DFT results

When MoCo2 (P63/mmc) is calculated with DFT-HSE06, the density of states within about 0.4 eV of the Fermi level is 0.858 states/eV per atom. When an indium atom occupying a gallium lattice site (2-fold site) in hexagonal SrNi2Ga9 (No. 191) (1 in every 18 substituted) is calculated with DFT-HSE06, the density of states within about 0.4 eV of the Fermi level is 0.283 states/eV per atom. We ran DFT-r2SCAN on orthorhombic Ca2MnAlO5 (No. 46) and found that its density of states within about 0.4 eV of the Fermi level is 0.072 states/eV per atom, its spin polarisation near the Fermi level is 100 % and its largest spin moment on one atom is 3.472 μB. We ran DFT-PBEsol on rock-salt LuBi (Fm-3m) and found that its density of states within about 0.4 eV of the Fermi level is 0.170 states/eV per atom. We ran DFT (LDA) on a neutral iron antisite on the iridium site in rhombohedral Fe3IrSi4 (No. 146) (simulation box of 32 atoms) and found that its density of states within about 0.4 eV of the Fermi level is 0.814 states/eV per atom, its spin polarisation near the Fermi level is 0.32 %, its net spin moment of the cell is 2.815 μB and its largest spin moment on one atom is 0.249 μB. We ran r²SCAN+SOC on hexagonal YAu2Al3 (No. 191) and found that its density of states within about 0.4 eV of the Fermi level is 0.254 states/eV per atom. When La8GeSe7 (I4/mmm) is calculated with DFT-HSE06, the density of states within about 0.4 eV of the Fermi level is 0.430 states/eV per atom. We ran DFT-r2SCAN on rhombohedral SrAu2Cu (No. 166) and found that its density of states within about 0.4 eV of the Fermi level is 0.269 states/eV per atom. When rhombohedral Sc8SiAs3Te4 (No. 166) is calculated with DFT-HSE06, the density of states within about 0.4 eV of the Fermi level is 0.328 states/eV per atom. We ran DFT-HSE06 on a magnesium atom occupying a copper lattice site (site 1 of 2) in enargite-type Cu3SbS4 (1 in every 12 substituted) and found that its density of states within about 0.4 eV of the Fermi level is 0.155 states/eV per atom. We ran DFT-r2SCAN on a nickel atom occupying an iron lattice site in tetragonal TiFePt2 (No. 123) (1 in every 8 substituted) (remark: doubtful) and found that its density of states within about 0.4 eV of the Fermi level is 0.458 states/eV per atom, its spin polarisation near the Fermi level is -64.76 %, its net spin moment of the cell is 13.06 μB and its largest spin moment on one atom is 2.862 μB. When a neutral native phosphorus interstitial in monoclinic SrPd3P (No. 12) (simulation box of 30 atoms) is calculated with EV93, the density of states within about 0.4 eV of the Fermi level is 0.358 states/eV per atom. When a neutral Hf-on-Cu antisite in Hf2Pd2Cu2InGa (P-4m2) (32-atom cell) is calculated with r²SCAN+SOC, the density of states within about 0.4 eV of the Fermi level is 0.378 states/eV per atom. When a neutral bismuth antisite on the tin site in rhombohedral Fe2SnBiO6 (No. 146) (simulation box of 40 atoms) is calculated with DFT-HSE06 (remark: not the ground state), the density of states within about 0.4 eV of the Fermi level is 0.017 states/eV per atom, the net spin moment of the cell is 37 μB and the largest spin moment on one atom is 4.141 μB. We ran mBEEF on hexagonal Ti (No. 191) and found that its density of states within about 0.4 eV of the Fermi level is 1.049 states/eV per atom. When rhombohedral Zr3N2 (No. 167) is calculated with DFT-r2SCAN, the density of states within about 0.4 eV of the Fermi level is 0.473 states/eV per atom. We ran mBEEF on a neutral N interstitial in MgSc2Zn (P4mm) (32-atom cell) and found that its density of states within about 0.4 eV of the Fermi level is 0.834 states/eV per atom. We ran SCAN on tetragonal ZrSe (No. 129) and found that its density of states within about 0.4 eV of the Fermi level is 0.562 states/eV per atom. When N substituting for Se (site 4 of 8) in WTiMo2Se8 (Cm) (1 in 16) is calculated with rVV10 (remark: doubtful: this method may have relaxed the cell to another structure than the given one), the density of states within about 0.4 eV of the Fermi level is 0.383 states/eV per atom. When tetragonal LuCu2O4 (No. 88) is calculated with DFT-PBEsol, the density of states within about 0.4 eV of the Fermi level is 0.402 states/eV per atom, the spin polarisation near the Fermi level is 27.39 % and the largest spin moment on one atom is 0.227 μB. When Au substituting for Pd (site 1 of 2) in D024 TiPd3 (P63/mmc) (2.78% Au) is calculated with DFT-r2SCAN, the density of states within about 0.4 eV of the Fermi level is 0.513 states/eV per atom. When a neutral vacant hafnium site (site 1 of 2) in rhombohedral HfAs (No. 160) (simulation box of 28 atoms) is calculated with DFT-r2SCAN, the density of states within about 0.4 eV of the Fermi level is 0.376 states/eV per atom. We ran r²SCAN+SOC on tetragonal BaCuSi (No. 129) and found that its density of states within about 0.4 eV of the Fermi level is 0.510 states/eV per atom. When cubic MgYIr4 (No. 216) is calculated with vdW-DF2, the density of states within about 0.4 eV of the Fermi level is 0.927 states/eV per atom, the shear modulus (Hill average) is 32.67 GPa, the Young's modulus (Hill average) is 91.79 GPa, the elastic constant C11 is 175.4 GPa, the elastic constant C12 is 153.8 GPa and the elastic constant C44 is 65.66 GPa. When a phosphorus atom occupying an arsenic lattice site in cubic Cu3AsSe4 (No. 215) (1 in every 8 substituted) is calculated with DFT-PBEsol, the density of states within about 0.4 eV of the Fermi level is 0.433 states/eV per atom. When a molybdenum atom occupying a scandium lattice site in rhombohedral Sc2AsS (No. 166) (1 in every 14 substituted) is calculated with optB88-vdW, the density of states within about 0.4 eV of the Fermi level is 0.390 states/eV per atom. When Rh substituting for Co in Co2CuSi2 (P4/mbm) (1 in 12) is calculated with DFT-HSE06, the density of states within about 0.4 eV of the Fermi level is 0.209 states/eV per atom. When rhombohedral GeSi15 (No. 146) is calculated with v2-sregTM (remark: doubtful), the density of states within about 0.4 eV of the Fermi level is 0.132 states/eV per atom. When hexagonal Ca5Mg (No. 187) is calculated with r²SCAN+D3(BJ), the density of states within about 0.4 eV of the Fermi level is 1.109 states/eV per atom. We ran OFR2 on a neutral copper antisite on the cobalt site in monoclinic CoCuAl (No. 11) (simulation box of 24 atoms) and found that its density of states within about 0.4 eV of the Fermi level is 0.596 states/eV per atom, its spin polarisation near the Fermi level is -48.77 %, its net spin moment of the cell is 10.34 μB and its largest spin moment on one atom is 1.592 μB. When hexagonal Ti2Sn (No. 194) is calculated with optB88-vdW, the density of states within about 0.4 eV of the Fermi level is 0.939 states/eV per atom. When a neutral vacant silicon site in hexagonal LaAuSi (No. 194) (simulation box of 24 atoms) is calculated with vdW-DF-cx, the density of states within about 0.4 eV of the Fermi level is 0.654 states/eV per atom.